Computed values

Calculations on IrCs4SO3 [Cm] with SevenNet-0 (machine-learned potential) yield a ΔHf of -1.08 eV per atom.

With r²SCAN, we obtain for Pd4Zr3P4 [Immm] a lattice parameter along the a axis of 3.643 Å, a unit cell dimension b of 7.467 Å and a unit-cell parameter c of 12.94 Å.

With GGA-PBEsol, we obtain for a neutral N interstitial in NbPt12Zn3 [P4/mmm] (32-atom cell) an electronic density of states near the Fermi level (within about 0.4 eV) of 0.632 states/eV per atom.

With r²SCAN, we obtain for the neutral V_F defect (next to 6 F and 3 Y) in yttrium trifluoride (YF3) [P-3c1] (24-site supercell) an average outward relaxation of the first-neighbor shell around the defect of -0.323 Å and a maximum host-atom displacement of 0.462 Å.

With r²SCAN, we obtain for the Si_Ga defect in GaNi2Co5 [Amm2] (on 1 of 4 sublattice sites) a lattice parameter along the a axis of 4.053 Å, a unit cell dimension b of 4.913 Å, a unit-cell parameter c of 8.753 Å, an average distance from the dopant site to its 12 nearest neighbors of 2.466 Å and a volume change per atom of -0.777 %.

With HSE, we obtain for a neutral Br interstitial in Li5NBr2 [Immm] (40-atom cell) (remark: doubtful) a theoretical largest gap near EF of 1.609 eV.

Calculations on the (11-20) face of Al2In3Sb5 [R3m] (film 4.5 angstroms in thickness) with PET-OMat-S (machine-learned potential) yield a surface energy σ of 0.34 J/m².

Calculations on the (010) face of Cu2BaSb2Se6 [P-1] (film 20.4 angstroms in thickness) with HISS yield an ionization potential of 6.15 eV.

Calculations on BaZrGeO5 [C2/c] with HISS yield a theoretical largest gap near EF of 6.282 eV and a theoretical gap between the highest occupied and lowest unoccupied levels of 6.282 eV.

With GGA-PBEsol, we obtain for V substituting for Sr in tetragonal SrHfO3 [I4/mcm] (1 in 8) (remark: doubtful: the cell's symmetry or starting geometry may have kept it from a lower structure) a substitution energy E_sub of 5.40 eV.

With GGA-PBEsol, we obtain for the neutral C_i defect in GaIn2Mg6 [P-62m] (27-site supercell) (remark: doubtful) an electronic density of states near the Fermi level (within about 0.4 eV) of 0.361 states/eV per atom.

Calculations on Ni4Al [Imma] with HSE (remark: doubtful: it includes the strain energy of another functional's geometry) yield a ΔHf of -0.29 eV per atom.